Simulation summary

| Formula | Symmetry | Theory | Remark | Result | experiment |
|---|---|---|---|---|---|
| SrCdSiSe4 | Ama2 | HSE06 | - | formation energy from the elements -1.12 eV/atom | - |
| A15 Ta₃Sb | - | r²SCAN+rVV10 | - | net magnetic moment μ 0.00 μB per atom | - |
| TiAu2 | I4/mmm | r2SCAN | - | formation energy from the elements -0.48 eV/atom | - |
| tetragonal Zr₃SiO₈ | I4̄2m, #121 | derived from a search for surface states (r²SCAN) | may differ on a face or cut of like energy | semi-local surface gap normalised to the bulk value, Eg,surf/Eg,bulk 92 % | - |
| tetragonal TaRu₂Pt | P4/mmm, #123 | r2SCAN | - | net magnetic moment μ 0.00 μB per atom | - |
| triclinic LiHC₂O₂ | P1̄, #2 | r²SCAN+rVV10 | - | density 1.87 g/cm^3; energy above the convex hull of competing phases 162 meV per atom; E_coh 5.31 eV/atom | - |
| chalcopyrite CuBS₂ | - | r2SCAN | - | electronic part of the relative permittivity at the r²SCAN level 7.80 | - |
| m-Ni₄B₃ | - | r2SCAN | - | formation energy from the elements -0.28 eV/atom | Ni4B3 (orthorhombic, Pnma): formation enthalpy -179.1 kJ/mol (298 K) |